{"compound": "amorphous Al2O3 with 7.2 OH/nm²", "system": "Mo(CO)6 adsorbed on a full inhibitor layer of aniline (bound by aniline + OH* → C6H6N* + H2O; 4.5 per nm²), slab cell with a surface area of 1.11 nm²", "method": "transition-state theory on optB88-vdW//r2SCAN+rVV10", "remark": "not checked against measurements; one patch of a glass that a learned potential made; the slab has a lower form; with estimated vibrations", "log10 of the rate constant of molecular desorption in s⁻¹ (150 °C)": 12.2, "log10 of the rate constant of molecular desorption in s⁻¹ (250 °C)": 13.0}
{"compound": "amorphous HfO2 with 6.7 OH/nm²", "system": "(cyclopentadienyl)tris(dimethylamido)hafnium adsorbed on a full inhibitor layer of aniline (bound by aniline + OH* → C6H6N* + H2O; 4.2 per nm²), slab cell with a surface area of 1.19 nm²", "method": "transition-state theory on HSE06-D3(BJ)//r2SCAN+rVV10", "remark": "not checked against measurements; one patch of a glass that a learned potential made; with estimated vibrations", "log10 of the rate constant of molecular desorption in s⁻¹ (150 °C)": 11.0, "log10 of the rate constant of molecular desorption in s⁻¹ (250 °C)": 12.6}
{"compound": "bare TiN(100) slab", "system": "MoO2Cl2 adsorbed on a full inhibitor layer of benzotriazole (bound by benzotriazole → C6H4N3* + ½ H2; 5.0 per nm²), less one molecule per cell,, slab cell with a surface area of 1.78 nm²", "method": "transition-state theory on optB88-vdW//r2SCAN+rVV10", "remark": "not checked against measurements; it binds more strongly between the inhibitors; its electronic state is in doubt; with estimated vibrations", "log10 of the rate constant of molecular desorption in s⁻¹ (250 °C)": 12.9}
{"compound": "H-terminated Si(100)-(2×1), one H per surface dimer atom", "system": "acetic acid adsorbed, slab cell with a surface area of 1.18 nm²", "method": "transition-state theory on HSE06-D3(BJ)//r2SCAN+rVV10", "remark": "not checked against measurements", "log10 of the rate constant of molecular desorption in s⁻¹ (150 °C)": 12.8}
{"compound": "bare W(110)", "system": "Mo(CO)6 adsorbed on a full inhibitor layer of butylphosphonic acid (bound by BuPO3H2 → PC4H10O3* + ½ H2; 5.4 per nm²), less one molecule per cell,, 1.48 nm² cell", "method": "transition-state theory on rev-vdW-DF2//r2SCAN+rVV10", "remark": "not checked against measurements; the reference layer relaxed to a lower form; with estimated vibrations", "log10 of the rate constant of molecular desorption in s⁻¹ (150 °C)": 12.5}
{"compound": "methyl-functionalized amorphous SiO2 (model of SiOCH) with 2.8 Si-CH3/nm² and 1.4 OH/nm²", "system": "(2,4-dimethylpentadienyl)(ethylcyclopentadienyl)ruthenium adsorbed on a full inhibitor layer of (dimethylamino)trimethylsilane (bound by SiMe3(NMe2) + H* → SiC3H9* + C2H7N; 0.7 per nm²), slab cell with a surface area of 1.45 nm²", "method": "transition-state theory on rev-vdW-DF2//r2SCAN+rVV10", "remark": "not checked against measurements; one patch of a glass that a learned potential made; the slab may have a lower form; with estimated vibrations", "log10 of the rate constant of molecular desorption in s⁻¹ (150 °C)": 12.8}
{"compound": "clean Co(0001) surface", "system": "tricarbonyl(trimethylenemethane)ruthenium adsorbed on a full inhibitor layer of aniline (bound by aniline → C6H6N* + ½ H2; 2.0 per nm²), slab cell with a surface area of 1.47 nm²", "method": "transition-state theory on optB88-vdW//r2SCAN+rVV10", "remark": "not checked against measurements; it binds more strongly between the inhibitors; rates may be too high at low temperature; the inhibitors move aside, over an unknown barrier; with estimated vibrations", "log10 of the rate constant of molecular desorption in s⁻¹ (150 °C)": 12.5}
{"compound": "amorphous Si3N4 with 4.3 NH2 and 4.3 NH per 100 Å² of surface", "system": "tetraisopropoxohafnium adsorbed on a full inhibitor layer of acetic acid (bound by AcOH + NH2* → C2H3O2* + NH3; 4.3 per nm²), slab cell with a surface area of 1.16 nm²", "method": "transition-state theory on optB88-vdW//r2SCAN+rVV10", "remark": "not checked against measurements; crowded by its periodic images; one patch of a glass that a learned potential made; the slab has a lower form; with estimated vibrations", "log10 of the rate constant of molecular desorption in s⁻¹ (150 °C)": 7.6, "log10 of the rate constant of molecular desorption in s⁻¹ (250 °C)": 10.6, "log10 of the rate constant of molecular desorption in s⁻¹ (350 °C)": 12.7}
{"compound": "clean Mo(110) surface", "system": "MoO2Cl2 adsorbed on a full inhibitor layer of pivalic acid (bound by tBuCOOH → C5H9O* + O* + ½ H2; 2.6 per nm²), slab cell with a surface area of 1.54 nm²", "method": "transition-state theory on optB88-vdW//r2SCAN+rVV10", "remark": "not checked against measurements; it binds more strongly between the inhibitors; with estimated vibrations", "log10 of the rate constant of molecular desorption in s⁻¹ (250 °C)": 12.7}
{"compound": "amorphous Ta2O5 with 4.7 OH/nm²", "system": "HfCl4 adsorbed on a full inhibitor layer of (dimethylamino)trimethylsilane (bound by SiMe3(NMe2) + H* → SiC3H9* + C2H7N; 3.9 per nm²), slab cell with a surface area of 1.27 nm²", "method": "transition-state theory on optB88-vdW//r2SCAN+rVV10", "remark": "not checked against measurements; one patch of a glass that a learned potential made; the slab has a lower form; with estimated vibrations", "log10 of the rate constant of molecular desorption in s⁻¹ (150 °C)": 10.6, "log10 of the rate constant of molecular desorption in s⁻¹ (250 °C)": 11.8, "log10 of the rate constant of molecular desorption in s⁻¹ (350 °C)": 12.5}
{"compound": "clean Cu(111) surface", "system": "bis(ethylcyclopentadienyl)ruthenium adsorbed on a full inhibitor layer of ethanol (bound by EtOH → C2H5O* + ½ H2; 4.7 per nm²), slab cell with a surface area of 1.48 nm²", "method": "transition-state theory on r2SCAN+rVV10", "remark": "not checked against measurements; with estimated vibrations", "log10 of the rate constant of molecular desorption in s⁻¹ (150 °C)": 12.7}
{"compound": "clean Ru(0001) surface", "system": "tricarbonyl(trimethylenemethane)ruthenium adsorbed on a full inhibitor layer of ethanol (bound by EtOH → C2H5O* + ½ H2; 5.7 per nm²), less one molecule per cell,, slab cell with a surface area of 1.57 nm²", "method": "transition-state theory on optB88-vdW//r2SCAN+rVV10", "remark": "not checked against measurements; it binds more strongly between the inhibitors; with estimated vibrations", "log10 of the rate constant of molecular desorption in s⁻¹ (150 °C)": 12.6}
{"compound": "Cu2O(100) model of the Cu native oxide, with 5.6 bridging OH sites per nm²", "system": "tricarbonyl(trimethylenemethane)ruthenium adsorbed on a full inhibitor layer of aniline (bound by aniline + OH* → C6H6N* + H2O; 4.2 per nm²), slab cell with a surface area of 1.43 nm²", "method": "transition-state theory on optB88-vdW//r2SCAN+rVV10", "remark": "not checked against measurements; with estimated vibrations", "log10 of the rate constant of molecular desorption in s⁻¹ (150 °C)": 11.2, "log10 of the rate constant of molecular desorption in s⁻¹ (250 °C)": 12.4}
{"compound": "hydroxylated monoclinic ZrO2(-111), with 4.5 bridging OH per nm²", "system": "tetrakis(dimethylamido)hafnium adsorbed on a full inhibitor layer of (dimethylamino)trimethylsilane (bound by SiMe3(NMe2) + H* → SiC3H9* + C2H7N; 3.0 per nm²), 1.33 nm² cell", "method": "transition-state theory on optB88-vdW//r2SCAN+rVV10", "remark": "not checked against measurements; with estimated vibrations", "log10 of the rate constant of molecular desorption in s⁻¹ (150 °C)": 9.5, "log10 of the rate constant of molecular desorption in s⁻¹ (250 °C)": 11.4, "log10 of the rate constant of molecular desorption in s⁻¹ (350 °C)": 12.6}
{"compound": "amorphous TiO2 with 4.1 OH/nm²", "system": "tetrakis(dimethylamido)hafnium adsorbed on a full inhibitor layer of butylphosphonic acid (bound by BuPO3H2 + OH* → PC4H10O3* + H2O; 3.4 per nm²), less one molecule per cell,, slab cell with a surface area of 1.46 nm²", "method": "transition-state theory on optB88-vdW//r2SCAN+rVV10", "remark": "not checked against measurements; a better pose may have been missed; one patch of a glass that a learned potential made; the adsorbed precursor has a lower state, perhaps behind a barrier; the reference layer relaxed to a lower form; with estimated vibrations", "log10 of the rate constant of molecular desorption in s⁻¹ (150 °C)": 11.7}